Calculated properties

1. amorphous indium gallium zinc oxide with an atomic ratio of In:Ga:Zn = 1:3:2, metal with a share of the trapped electrons at an O vacancy (charge 0): HSE06 ΔSCF on r2SCAN geometries (remark: not checked against measurements; a learned potential made the glass) core-level Ga 2p binding-energy shift (relative to its element's mean in the defect-free film, mean over 23 sites where that is Ga) -0.38 eV, core-level Ga 2p binding-energy shift (relative to its element's mean in the defect-free film, lowest of 23 sites where that is Ga) -0.83 eV, core-level Ga 2p binding-energy shift (relative to its element's mean in the defect-free film, highest of 23 sites where that is Ga) 0.28 eV, scatter (1σ) of the core-level Ga 2p binding-energy shift (over 23 sites where that is Ga) 0.24 eV, core-level In 3d binding-energy shift (relative to its element's mean in the defect-free film, mean over 7 sites where that is In) -0.32 eV, core-level In 3d binding-energy shift (relative to its element's mean in the defect-free film, lowest of 7 sites where that is In) -0.69 eV
2. substitutional Cu on the Al site at the Σ5(310)[001] symmetric tilt grain boundary of CsCl-type NiAl, number of solute atoms per unit GB area = 1.29 nm⁻²: GGA-PBEsol (remark: not checked against measurements) segregation energy from the same sort of site in bulk NiAl (negative if bound) (most stable site) -0.51 eV
3. sapphire (alumina), Al_{i} defect, charge +2, spin 1/2, about C3 symmetry, nucleus: Al with 3 O at 1.77 Å and 1 Al at 2.25 Å, with the most spin: DD-PBE0 on HSE06 geometries (remark: this charge is never the stable one) quadrupole coupling eQVzz/h of ²⁷Al -18.1 MHz, net spin on the atom (in its Voronoi cell) 0.349 electrons
4. clean Ir(111), surface Ir atom (bonded to 9 Ir, and to Si of the adsorbate; 0.1 Å above the adsorbate-free surface's top heavy atom) beside reacted SiCl4 (split into Cl3Si (on Ir) and Cl (on Ir)), coverage 0.98 × 10¹⁴ cm⁻²: r2SCAN on r2SCAN+rVV10 geometries (remark: other products may be lower) Bader charge of Ir (ground state) -0.62 e, Bader charge of Ir (with the core hole, counting its charge) -0.73 e
5. nucleophilic cleavage of the Ge–H bond in Ge(GeH3)F2–H (a cluster model for Ge) by the F⁻ anion in aqueous media, associative pathway, 3 additional explicit waters, etchant concentration 1 mol/L: ωB97M-V/C-PCM//B3LYP-D4 (remark: this method missed its lab check; ωB97M-V's barriers for Ge and SiGe are far above those from measured etch rates) Gibbs energy barrier at 25 °C (largest rise from the reactants or any minimum reached first) 128.7 kJ/mol, log10 of the Eyring rate per bond in s⁻¹ (25 °C, 1 mol/L of etchant) -9.8
6. the reaction SiHCl3* → SiHCl2* + Cl* on Si-terminated hexagonal MoSi2(10-11): RPBE//rev-vdW-DF2 (remark: not checked against measurements) reaction energy (each species adsorbed separately) -0.23 eV
7. an O vacancy near the interface of SiO2 on the polar faces of GaN, 4.1 Å into the amorphous SiO2 from interface 2, the N face, (000-1), of GaN against SiO2, at a site bonded to 2 Si: HSE06 hybrid DFT (remark: one site in one model; a metastable level; this method missed its lab check; includes rebonding) vertical level above valence band of GaN (charge +2 to +1) 3.62 eV, relaxation energy after the vertical transition (charge +2 to +1) 2.52 eV, mass-weighted displacement ΔQ between the charge states (+2/+1) 8.9 amu^½ Å
8. amorphous indium gallium zinc oxide with an atomic ratio of In:Ga:Zn = 3:1:1, O atom (bonded to 2 In and 2 Ga; 3.99 Å from the defect) at interstitial H (charge -1; as H on metal; nearest metals In at 2.0 Å, In at 2.0 Å, In at 2.8 Å, In at 2.9 Å and In at 3.0 Å): LAK on r2SCAN geometries (remark: such values missed their lab check; a learned potential made the glass; usually not the lowest form at this charge; includes a lasting rearrangement of the glass) quadrupole coupling C_Q of ¹⁷O 2.35 MHz
9. clean Cu(111), reaction Mo(CO)6 → Mo(CO)5* + CO* (dissociative adsorption), surface cell area 0.88 nm²: r2SCAN+rVV10 (remark: not checked against measurements) adsorption energy before reaction (negative if bound) -0.66 eV, reaction energy (from the separated reactants to the product) -1.77 eV, reaction energy (from the separated reactants to the product, at the best site found) -1.87 eV
10. 4H-silicon carbide, In_{C} defect, 4H phase, 1×10²⁰ cm⁻³ defects on C h sites, charge state -1, at 300 K, within the RTA, without free-carrier scattering: r2SCAN + T-matrix and Boltzmann transport (remark: this method missed its lab check on dopants that give free carriers; the defect's scattering is probably a little low) phonon frequency (below which 50% of the heat is carried) 2.6 THz, phonon mean free path (below which 50% of the heat is carried) 700 nm
11. a 5-layer stack of WSe2 in AbA CaC AcA CaC AbA stacking, sites lettered from the bottom, anions in capitals: rev-vdW-DF2 (remark: not checked against measurements) mean electrostatic potential at layer 2's atoms minus layer 1's (from the bottom) 61.1 mV, mean electrostatic potential at layer 3's atoms minus layer 2's (from the bottom) 0.7 mV, mean electrostatic potential at layer 4's atoms minus layer 3's (from the bottom) -0.7 mV, mean electrostatic potential at layer 5's atoms minus layer 4's (from the bottom) -61.1 mV
12. cubic gallium arsenide, Zn_{Ga} defect, net charge -1 per defect, number density 1 x 10^20/cm^3, scattering by free charge carriers excluded: PBEsol (partly with r2SCAN force constants) + T-matrix and Boltzmann transport (remark: the same calculation in r2SCAN missed its lab check on dopants that give free carriers; the change in the bonds probably reaches beyond the atoms calculated) lattice thermal conductivity at 300 K (with only the defect's mass change) 35.9 W/(m K)
13. imidazole adsorbed on TiN(111), with a full layer of NH in the places of the next N, adsorbed as the whole molecule, 1.08 per square nanometre: r2SCAN+rVV10 (remark: an idealized termination) shortest hydrogen bond (N-H···N, from the adsorbate's H to the acceptor) 2.30 Å, largest change in N-H bond length on adsorption 0.012 Å
14. W(001)/Hf0.5Zr0.5O2 (orthorhombic)/W(001) + 6.0 O/nm², W atom (bonded to 1 H at 1.86 Å, 2 O at 2.16 to 2.17 Å and 6 W at 2.66 to 3.41 Å; bonded to the added H; in the electrode's outer plane that the polarization points towards) at interstitial H (0.4 Å outside the electrode's outer plane that the polarization points towards) in a stack: LAK ΔSCF on r2SCAN geometries (remark: atoms' shifts narrowly missed their lab check; one small model of the interface; the stack has a lower, rebuilt form) core-level W 4f binding-energy shift (relative to the same atom without the defect) -0.06 eV
15. thermal ALD Rh on Rh(111), pulse sequence [RhCl(CO)2]2 → SiH4, doses: 10 Pa for 2 s then 100 Pa for 10 s, with 5 s purges: a mean-field microkinetic model on RPBE//rev-vdW-DF2 (worse than guessing on published processes) (remark: this model missed its lab check; the model has no sink for the precursor's carbon, so any that stays limits growth; some by-products' volatility is assumed; unlimited, CVD-like growth from an endless supply of gas, with solid Rh2Si favoured) net Rh growth per cycle (200 °C) 48 atoms/nm²
16. gas-phase dissociation AsH2(OMe) → AsH2 + OCH3: PBE0-D3(BJ)//ωB97X-D3(BJ) (remark: not checked against measurements) bond dissociation energy at 0 K 2.66 eV